Simulation summary

crystal; space group; system; functional; remark; result
trigonal In4Ga3BSb8; No. 156; -; DFT (PBEsol); -; "N(E) within ~0.4 eV of EF 0.112 states/eV per atom; ΔE_mix vs. P3m1 InBSb2 and P3m1 InGaSb2 -1.928 meV/atom"
orthorhombic Sr2Pt4Zn3Ga; No. 21; Al atom occupying a Zn lattice site (4-fold site), 1 in 9; r²SCAN+SOC; -; N(E) within ~0.4 eV of EF 0.342 states/eV per atom
tetragonal MgAuZn2; No. 139; Al atom occupying a Zn lattice site, 1 in 16; HSE06 hybrid DFT; -; N(E) within ~0.4 eV of EF 0.211 states/eV per atom
trigonal WCoGe; No. 157; As atom occupying a Ge lattice site (9-fold site), 1 in 9; DFT (PBEsol); -; "N(E) within ~0.4 eV of EF 1.077 states/eV per atom; total spin moment per cell 0.000 μ_B; largest single-site spin moment (m_max) 0.000 μ_B"
monoclinic IrNi7GeSi7; No. 6; -; HSE06 hybrid DFT; -; N(E) within ~0.4 eV of EF 0.199 states/eV per atom
orthorhombic LaHfAu2Ga2; No. 38; neutral Hf antisite on the Ga site, 24-atom cell; AM05; -; N(E) within ~0.4 eV of EF 0.631 states/eV per atom
D019 Fe3Ge; P63/mmc; Pb substituting for Ge, 16.7% Pb; TASK; -; "N(E) within ~0.4 eV of EF 0.529 states/eV per atom; spin polarization near EF -37.53 %; total spin moment per cell 47.29 μ_B; largest single-site spin moment (m_max) 2.689 μ_B"
hexagonal Ba3ZrRu2O9; No. 194; -; HSE06 hybrid DFT; doubtful: the run may have ended in a false, metastable or unconverged electronic or spin state; N(E) within ~0.4 eV of EF 0.327 states/eV per atom
cubic Ti3Sn; No. 223; Cd atom occupying a Sn lattice site, 1 in 8; HSE06 hybrid DFT; -; N(E) within ~0.4 eV of EF 1.075 states/eV per atom
trigonal Hf6FeGe2; No. 157; neutral N interstitial defect, 27-atom cell; r2SCAN meta-GGA; -; N(E) within ~0.4 eV of EF 0.716 states/eV per atom
tetragonal La2Pd3AuAs4; No. 115; neutral Au antisite on the Pd site (4-fold site), 30-atom cell; r²SCAN+D3(BJ)-ATM+SOC; -; N(E) within ~0.4 eV of EF 0.348 states/eV per atom
trigonal TiCoSi; No. 157; -; DFT-LDA; -; N(E) within ~0.4 eV of EF 0.737 states/eV per atom
Si5C; Cmc21; neutral Si vacancy (site 5 of 5), 60-atom cell; DFT-LDA; -; N(E) within ~0.4 eV of EF 0.082 states/eV per atom
hexagonal La3PdGa3Ge2; No. 189; Bi atom occupying a Ge lattice site, 25% Bi; WC; -; N(E) within ~0.4 eV of EF 0.490 states/eV per atom
tetragonal Sc5Se4; No. 87; -; r²SCAN+SOC; -; N(E) within ~0.4 eV of EF 0.807 states/eV per atom
BaMgAuAg; R3m; neutral Ba vacancy, 32-atom cell; DFT (PBEsol); -; N(E) within ~0.4 eV of EF 0.465 states/eV per atom